With PET-OMAD-S (machine-learned potential), we obtain for CaYAsS [R3m, no. 160] (remark: without LO-TO splitting) a highest zone-center phonon frequency of 240 cm⁻¹.
With WC, we obtain for KYS2 [R-3m, no. 166] ((11-20)-plane biaxial strain: +2%, cell clamped out of plane) (remark: without LO-TO splitting) a highest zone-center phonon frequency of 264 cm⁻¹.
Calculations on Cs2TlVSe4 [I-42m, no. 121] (ε_[110] = -1.5%, uniaxial) with r2SCAN (remark: without LO-TO splitting) yield a highest zone-center phonon frequency of 380 cm⁻¹.
With r2SCAN, we obtain for Cu2InAlSe4 [I-42m, no. 121] (remark: without LO-TO splitting) a highest zone-center phonon frequency of 369 cm⁻¹.
With MACE-MPA-0 (machine-learned potential), we obtain for Nb2Ni [I4/mcm, no. 140] ((100)-plane biaxial strain: +2.4%, cell clamped out of plane) (remark: without LO-TO splitting) a highest zone-center phonon frequency of 214 cm⁻¹.
With HSE06, we obtain for Cd3Ag [Cmmm, no. 65] (remark: without LO-TO splitting) a highest zone-center phonon frequency of 145 cm⁻¹.
With PBEsol, we obtain for Ca2ZnAl [Cmcm, no. 63] (remark: without LO-TO splitting) a highest zone-center phonon frequency of 308 cm⁻¹.
Calculations on SbAsN6 [R3, no. 146] (ε_[11-20] = +1%, uniaxial) with PBEsol (remark: without LO-TO splitting) yield a highest zone-center phonon frequency of 913 cm⁻¹.
With AM05, we obtain for BaLaZn4 [P6/mmm] (remark: without LO-TO splitting) a highest zone-center phonon frequency of 190 cm⁻¹.
Calculations on LaPd4Pt [Cmmm] with PET-OMat-S (machine-learned potential) (remark: without LO-TO splitting) yield a highest zone-center phonon frequency of 248 cm⁻¹.
Calculations on MgZn2WO6 [R3, no. 146] with PET-OMat-S (machine-learned potential) (remark: without LO-TO splitting) yield a highest zone-center phonon frequency of 775 cm⁻¹.
Calculations on α-VIr [Cmmm] with HSE12s (remark: without LO-TO splitting) yield a highest zone-center phonon frequency of 409 cm⁻¹.
With MACE-MPA-0 (machine-learned potential), we obtain for CdHgSeTe [Pm, no. 6] (uniaxial strain ∥ [001]: +1.6%, transverse dimensions constant) (remark: without LO-TO splitting) a highest zone-center phonon frequency of 156 cm⁻¹.
With SevenNet-l3i5 (machine-learned potential), we obtain for Ta6C5 [C2/m] (remark: without LO-TO splitting) a highest zone-center phonon frequency of 660 cm⁻¹.
Calculations on Ca2Tl3Al [Cm, no. 8] with r2SCAN (remark: without LO-TO splitting) yield a highest zone-center phonon frequency of 238 cm⁻¹.
With r2SCAN, we obtain for Sn2Si3Ge3 [Pm, no. 6] (ε_[001] = +1%, uniaxial) (remark: without LO-TO splitting) a highest zone-center phonon frequency of 391 cm⁻¹.